First-principles data

crystal  symmetry  theory  density of states at the Fermi level [per eV per atom]
YNi4Al  Cmmm  r²SCAN  0.49